Calculated properties

compound  case  theory  remark  result
monoclinic HfO2(001) after amination to coverages of 3.8 nm⁻² bridging NH2 and 3.8 nm⁻² bridging OH  reaction O-H* + MoF6 → O-MoF5* + HF, 1.06 nm² cell  optB88-vdW//r2SCAN+rVV10  r2SCAN+rVV10 missed its lab check on barriers; a lower path may exist; the slab has a lower form  transition-state energy referenced to the reactants at infinite separation -0.42 eV; largest E_a from a path minimum 0.88 eV
native cobalt oxide, modelled as wurtzite CoO(0001) with 5.7 bridging OH/nm²  reaction C4H12NOSi* + H* → C4H13NOSi at a full inhibitor layer of bis(dimethylamino)dimethylsilane (bound by SiMe2(NMe2)2 + H* → SiC4H12N* + C2H7N; 2.8 per nm²), 1.40 nm² cell  transition-state theory on HSE06-D3(BJ)//r2SCAN+rVV10  r2SCAN+rVV10 missed its lab check on layers' densities and losses; the saddle may be that of another motion  Arrhenius activation energy E_a,f of the forward step, T = 250 °C 2.14 eV; log10 of the forward reaction rate constant in s⁻¹, T = 250 °C -6.8; log10 of the rate constant of the reverse reaction in s⁻¹ at 250 °C 8.9
bare Cu(111)  (1-ethyl-1,4-cyclohexadiene)(ethylbenzene)ruthenium adsorbed on a full inhibitor layer of 3-hexyne (bound by hexyne → C6H9* + ½ H2; 2.7 per nm²), less one molecule per cell,, 1.48 nm² cell, gas at 10 Pa  transition-state theory on r2SCAN+rVV10  not checked against measurements; with estimated vibrations  log10 θ_mol,eq (fractional, non-reactive) at 250 °C -5.5
amorphous Al2O3 with 7.2×10¹⁴ OH/cm²  reaction O-H* + MoCl5 → O-MoCl4* + HCl at a full inhibitor layer of FC6H4NH2 (bound by FC6H4NH2 + OH* → C6H5NF* + H2O; 3.6 per nm²), less one molecule per cell,, 1.11 nm² cell, gas at 10 Pa  transition-state theory on optB88-vdW//r2SCAN+rVV10  not checked against measurements; one patch of a glass that a learned potential made; the slab has a lower form; with estimated vibrations  Arrhenius activation energy of the surface reaction starting from the adsorbed state at 400 °C 0.64 eV; lg(k/s⁻¹) for the reaction starting from the adsorbed state, 400 °C 9.7; log10 of the reactive uptake coefficient at 400 °C -0.8
dried a-SiO2 substrate with strained Si exposed at the surface and free OH at 1.4 groups/nm²  reaction O-H* + Mo(PhEt)2 → O-Mo(PhEt)(PhEt·H)* (Mo(PhEt)2 = bis(ethylbenzene)molybdenum), 1.45 nm² cell, gas at 10 Pa  transition-state theory on optB88-vdW//r2SCAN+rVV10  r2SCAN+rVV10 missed its lab check on sticking probabilities; a lower path may exist; one patch of a glass that a learned potential made; the slab has a lower form; with estimated vibrations  lg(k/s⁻¹) for the reaction starting from the adsorbed state, 250 °C -1.3
bare Co(0001)  dicarbonyl(cyclopentadienyl)cobalt adsorbed on a full inhibitor layer of aniline (bound by aniline → C6H6N* + ½ H2; 2.0 per nm²), less one molecule per cell,, 1.47 nm² cell  transition-state theory on r2SCAN+rVV10  not checked against measurements; with estimated vibrations  molecular desorption activation energy from the local Arrhenius slope at 250 °C 2.75 eV; log10 of the pre-exponential factor for molecular desorption in s⁻¹ at 250 °C 18.7; log10(k_des/s⁻¹) for molecular desorption at 150 °C -14.1; log10(k_des/s⁻¹) for molecular desorption at 250 °C -7.9; log10(k_des/s⁻¹) for molecular desorption at 350 °C -3.6
bare TiN(100)  TiBr4 adsorbed on a full inhibitor layer of aniline (bound by aniline → C6H6N* + ½ H2; 4.5 per nm²), less one molecule per cell,, 1.78 nm² cell, gas at 10 Pa  transition-state theory on optB88-vdW//r2SCAN+rVV10  not checked against measurements; with estimated vibrations  log10 θ_mol,eq (fractional, non-reactive) at 400 °C -8.1
pristine Pt(111)  reaction [C2H3O2]* + Ru(tmm)(CO)3 → [C2H3O2]Ru(tmm)(CO)2* + CO (Ru(tmm)(CO)3 = tricarbonyl(trimethylenemethane)ruthenium) at a full inhibitor layer of acetic acid (bound by AcOH → C2H3O2* + ½ H2; 7.2 per nm²), 1.67 nm² cell, gas at 10 Pa  transition-state theory on optB88-vdW//r2SCAN+rVV10  not checked against measurements; an unconfirmed saddle; with estimated vibrations  log10 of net reaction events per site per second at 150 °C, disregarding competing reactions -19.6; log10 of net reaction events per site per second at 250 °C, disregarding competing reactions -16.2; log10 of net reaction events per site per second at 350 °C, disregarding competing reactions -13.9
hydroxylated monoclinic ZrO2(-111), with 4.5 bridging OH per nm², carrying the product of O-H* + Ru(cymene)(chd) → O-Ru(cymene)(chd·H)*  reaction Ru(cymene)(chd·H)* + H2 → RuH(cymene)* + chd·H2, 1.33 nm² cell  HSE06-D3(BJ)//r2SCAN+rVV10  not checked against measurements  reaction energy with the products still adsorbed, referenced to the separated reactants 0.26 eV; reaction energy from the separated reactants to the separated products 1.32 eV; energy cost of desorbing the volatile by-product 1.05 eV
bare WC(0001) with W termination  RuO4 adsorbed, 0.88 nm² cell  rev-vdW-DF2//r2SCAN+rVV10  not checked against measurements; a bond of the adsorbed molecule is much longer than in the gas; a lower, reacted state exists  E_ads of the molecule (negative = bound) -7.18 eV
clean C54-TiSi2(001) surface  reaction C2H3O2* + H2 → AcOH + H* at a full inhibitor layer of acetic acid (bound by AcOH → C2H3O2* + H*; 3.2 per nm²), 1.57 nm² cell, gas at 10 Pa  transition-state theory on rev-vdW-DF2//r2SCAN+rVV10  r2SCAN+rVV10 missed its lab check on layers' densities and losses; other bonds change too; the saddle covers only part of the step; the slab has a lower form  Arrhenius activation energy of the surface reaction starting from the adsorbed state at 250 °C 0.91 eV; lg(k/s⁻¹) for the reaction starting from the adsorbed state, 250 °C 2.8; log10 of the rate constant of the reverse reaction in s⁻¹ at 250 °C 11.5; log10 of the reactive uptake coefficient at 250 °C -11.1
a-MoO3 surface (4.1 OH nm⁻²) representing the native oxide of molybdenum  reaction Mo(C6H6)2 → C12H11Mo* + H* (by C-H scission, and then H2O leaves to the gas, taking the surface's OH with it), 1.46 nm² cell, gas at 10 Pa  transition-state theory on rev-vdW-DF2//r2SCAN+rVV10  this method missed its lab check on sticking probabilities; a higher saddle may lie on the way; a lower path may exist; a structure isn't fully relaxed; an upper limit; its electronic state is in doubt; one patch of a glass that a learned potential made; other bonds change too; the path was followed in a higher electronic state  log10 of net reaction events per site per second at 150 °C, disregarding competing reactions 0.0; log10 of net reaction events per site per second at 250 °C, disregarding competing reactions 3.3; log10 of net reaction events per site per second at 350 °C, disregarding competing reactions 4.1; log10 of net reaction events per site per second at 450 °C, disregarding competing reactions 4.1
(110)-oriented W with a (2×1) superstructure of O in threefold hollows (one O per two surface W atoms)  reaction RuCp2 → C10H9Ru* + H* (by C-H scission, with the H going to the surface's O; RuCp2 = bis(cyclopentadienyl)ruthenium), 1.13 nm² cell, gas at 10 Pa  transition-state theory on r2SCAN+rVV10  this method missed its lab check on sticking probabilities; the product can fall back, so it assumes a further step that takes 1 s; with estimated vibrations  log10 of net reaction events per site per second at 150 °C, disregarding competing reactions -7.2; log10 of net reaction events per site per second at 250 °C, disregarding competing reactions -8.4; log10 of net reaction events per site per second at 350 °C, disregarding competing reactions -9.1; log10 of net reaction events per site per second at 450 °C, disregarding competing reactions -9.6
Cl/NH-terminated β-Si3N4(0001) (6.0 Cl nm⁻², 6.0 NH nm⁻²)  reaction Cl* + Hf(NMe2)4 → NMe2* + HfCl(NMe2)3 (Hf(NMe2)4 = tetrakis(dimethylamido)hafnium), 1.50 nm² cell, gas at 10 Pa  transition-state theory on optB88-vdW//r2SCAN+rVV10  r2SCAN+rVV10 missed its lab check on sticking probabilities  log10 of net reaction events per site per second at 150 °C, disregarding competing reactions -22.9; log10 of net reaction events per site per second at 250 °C, disregarding competing reactions -19.8; log10 of net reaction events per site per second at 350 °C, disregarding competing reactions -17.7; log10 of net reaction events per site per second at 450 °C, disregarding competing reactions -16.1
pristine Ru(0001)  reaction Ru(tmm)(CO)3 → Ru(tmm)(CO)2* + CO* (Ru(tmm)(CO)3 = tricarbonyl(trimethylenemethane)ruthenium) at a full inhibitor layer of (dimethylamino)dimethyl(octyl)silane (bound by SiMe2(nOct)(NMe2) → SiC12H28N* + ½ H2; 1.9 per nm²), 1.57 nm² cell  rev-vdW-DF2//r2SCAN+rVV10  not checked against measurements  reaction energy with the products still adsorbed, referenced to the separated reactants -2.23 eV
Si(100)-(2×1), with one H on each dimer atom, carrying the product of Ru(dmbd)(CO)3 → Ru(dmbd)(CO)2* + CO  H2 adsorbed, 1.18 nm² cell, gas at 10 Pa  transition-state theory on r2SCAN+rVV10  not checked against measurements  log10 θ_mol,eq (fractional, non-reactive) at 250 °C -7.6
hydroxylated rutile SnO2(110) with terminal and bridging OH at 4.7 and 4.7 per nm² respectively  bis(ethylcyclopentadienyl)ruthenium adsorbed on a full inhibitor layer of (dimethylamino)trimethylsilane (bound by SiMe3(NMe2) + H* → SiC3H9* + C2H7N; 2.3 per nm²), less one molecule per cell,, 1.29 nm² cell  transition-state theory on r2SCAN+rVV10  not checked against measurements; sensitive to the slab's thickness; with estimated vibrations  molecular desorption activation energy from the local Arrhenius slope at 250 °C 0.87 eV; log10 of the pre-exponential factor for molecular desorption in s⁻¹ at 250 °C 18.2; log10(k_des/s⁻¹) for molecular desorption at 150 °C 7.8; log10(k_des/s⁻¹) for molecular desorption at 250 °C 9.8; log10(k_des/s⁻¹) for molecular desorption at 350 °C 11.2
(110)-oriented Mo with a (2×1) superstructure of O in threefold hollows (one O per two surface Mo atoms)  inhibitor layer of aniline (bound by aniline → C6H6N* + ½ H2), 1.82 nm² cell, 0.6 molecules per nm²  r2SCAN+rVV10  -  mean N–Mo bond distance between adsorbate and surface 2.17 angstrom; Bader charge of the largest adsorbed moiety of a molecule, averaged over the molecules -0.36 e; μ_cell(inhibited) − μ_cell(uninhibited), positive for the positive end outward 0.61 e Å